DFT results

## methylated amorphous SiO2 (a model of SiOCH), with 2.8 Si-CH3 and 1.4 OH per nm², carrying the product of O-H* + MoOF4 → O-MoOF3* + HF, reaction MoOF3* + H2 → MoHOF2* + HF, 1.45 nm² cell, gas at 10 Pa
transition-state theory on optB88-vdW//r2SCAN+rVV10 results
remark: not checked against measurements; one patch of a glass that a learned potential made; the reference surface relaxed to a lower form; the slab may have a lower form
activation energy for reaction out of the adsorbed state from the Arrhenius equation at 250 °C: 1.54 eV
log10 of the surface reaction rate constant relative to the adsorbed state, k in s⁻¹, T = 250 °C: -3.6
log10(k_rev/s⁻¹) at 250 °C: 6.0
Ea for desorption of the gaseous product (Arrhenius, 250 °C): 0.54 eV
base-10 logarithm of the product desorption rate constant in s⁻¹ at 250 °C: 10.5
log10 of the reactive sticking coefficient at 250 °C: -17.3

## Sn-alloyed polar Pca2₁ HfO₂ with Sn on 6.25% of cation sites, zero stress, one Hf₃₀Sn₂O₆₄ special quasirandom structure (SQS)
r2SCAN+rVV10 results
remark: not checked against measurements
bulk modulus K (VRH): 217 GPa
shear modulus (Voigt–Reuss–Hill average): 118 GPa

## atomic N adsorbed on hydroxylated wurtzite ZnO(10-10), with 3.0 terminal OH, 3.0 bridging OH and 3.0 H2O per nm², coverage 0.75 per nm², reacted: NO (with O from the surface, on Zn)
rev-vdW-DF2//r2SCAN+rVV10 results
remark: not checked against measurements; other products may be lower
reactive chemisorption energy, gas-phase reference (negative = exothermic): -1.66 eV

## elementary step TiH(NH₂)Cl* → TiHCl* + NH₂* on TiN(100) with mixed N/Ti termination
optB88-vdW//rev-vdW-DF2 results
remark: the same calculation in rev-vdW-DF2 missed its lab check
activation barrier relative to the adsorbed reactant: 1.53 eV

## otherwise bare In₀.₅Ga₀.₅As(110) slab with adsorbed ethanethiol, adsorbed without dissociation, 0.69/nm²
HSE06-D3//r2SCAN+rVV10 results
remark: the same calculation in r2SCAN+rVV10 missed its lab check; the alloy is an ordered stand-in
adsorbate binding energy Eb (more negative = stronger binding): -1.16 eV

## an isolated pair of neutral Nb and Ag atoms, lowest electronic state found, head-on collision, by centre-of-mass energy
scalar-relativistic CCSD(T) results
remark: not checked against measurements
closest-approach distance at 1000 eV: 0.690 angstrom
closest-approach distance at 3000 eV: 0.4879 angstrom

## the reaction Cu(Cp)* + H* → Cu* + CpH* on Cu(111)
harmonic transition-state theory on RPBE//rev-vdW-DF2 results
remark: only an estimate, as no saddle converged
log₁₀(k1/s⁻¹), forward step, per site with θ = 1 for each adsorbed reactant, T = 200 °C: -6.0
log₁₀(k1/s⁻¹), forward step, per site with θ = 1 for each adsorbed reactant, T = 300 °C: -2.6
log₁₀(k1/s⁻¹), forward step, per site with θ = 1 for each adsorbed reactant, T = 400 °C: -0.2
log10 of the site-normalized backward rate constant in s⁻¹ at unit coverages, 300 °C: 7.2

## GaMe3 adsorbed on bare β-Ga2O3(010), adsorbed without dissociation, 0.73/nm²
r2SCAN+rVV10 results
remark: not checked against measurements; the surface is metastable, as it has a lower form; at best metastable, as a reacted form is lower in r2SCAN+rVV10
adsorbate binding energy Eb (more negative = stronger binding): -1.53 eV

## a-In–Ga–Zn–O with cation ratio In:Ga:Zn = 3:1:1, In atom (bonded to 4 O and 1 H; to 5 O without the defect; 1.97 Å from the defect) at an O vacancy holding one H (charge +1; as H on metal; the missing O was bonded to 2 In and 2 Zn; nearest metals Zn at 1.8 Å, In at 2.2 Å, Zn at 2.6 Å, In at 3.1 Å and Ga at 3.1 Å)
DFT-r2SCAN results
remark: such values missed their lab check, which had only other elements; a learned potential made the glass
quadrupole coupling constant C_Q of ¹¹⁵In: 376 MHz
asymmetry parameter η of the electric field gradient tensor: 0.31

## gas-phase ligand exchange between TaI₅ and Si₂H₆ to form TaHI₄ and SiH₃SiH₂I
ωB97M-V//ωB97X-D3(BJ) results
κ_Eckart (highest TS, 100 °C): 1
κ_Eckart (highest TS, 200 °C): 1
κ_Eckart (highest TS, 300 °C): 1
κ_Eckart (highest TS, 400 °C): 1

## the gas-phase reaction Al(C2H5)2(acac) → Al(C2H5)2 + acac, acac: acetylacetonate
rev-vdW-DF2//PBE0-D3(BJ) results
remark: not checked against measurements
ΔH_298K of reaction: 551.4 kJ mol⁻¹

## clean Rh(111), O atom (in CO; bonded to C) of the adsorbed product of the step W(CO)5* → W(CO)4* + CO* (earlier: W(CO)6 dissociates at its bond to CO), coverage = 1.01/nm2
RPBE ΔSCF on r2SCAN+rVV10 geometries results
remark: its lab check passed, but had no case like this; the product may have lower forms
O 1s binding energy (referenced to the Fermi level, calibrated to one measured line): 530.37 eV

## a-Al₂O₃ with 7.2 F/nm², reaction SiMe3(NMe2) → SiMe3* + NMe2* (SiMe3(NMe2) = (dimethylamino)trimethylsilane), 1.11 nm² supercell, gas pressure 10 Pa
transition-state theory on r2SCAN+rVV10 results
remark: this method missed its lab check on sticking probabilities; a product has no bond to the surface, and might desorb; one patch of a glass that a learned potential made; the product can fall back, so it assumes a further step that takes 1 s; the slab has a lower form; with estimated vibrations
log10 of the net rate per site in s⁻¹ at 150 °C, for this reaction in the absence of competing ones: -11.2
log10 of the net rate per site in s⁻¹ at 250 °C, for this reaction in the absence of competing ones: -8.7
log10 of the net rate per site in s⁻¹ at 350 °C, for this reaction in the absence of competing ones: -8.7
log10 of the net rate per site in s⁻¹ at 450 °C, for this reaction in the absence of competing ones: -9.6

## the gas-phase reaction BiCl2 → BiCl + Cl
a collision-limit estimate on CCSD(T)//PBE0-D3(BJ) results
remark: not checked against measurements; spin-orbit coupling is treated only roughly
upper bound on log10(k∞/s⁻¹) at 200 °C: -12.2
upper bound on log10(k∞/s⁻¹) at 300 °C: -7.4
upper bound on log10(k∞/s⁻¹) at 400 °C: -4.1

## gaseous TeBr2, name: tellurium dibromide
B2GP-PLYP-D3(BJ)//ωB97X-D3(BJ) results
remark: not checked against measurements
first vertical ionization energy: 8.51 eV
adiabatic IE: 8.50 eV
vertical EA: 1.08 eV
adiabatic electron affinity (AEA): 2.72 eV
anion VDE: 3.57 eV

## amorphous Si₃N₄ with 4.3 NH₂ and 4.3 NH per 100 Å² of surface, SiH4 adsorbed, in-plane cell area 1.16 nm²
optB88-vdW//r2SCAN+rVV10 results
remark: not checked against measurements; one patch of a glass that a learned potential made; the slab has a lower form
adsorption energy of the intact molecule, negative when bound: -0.44 eV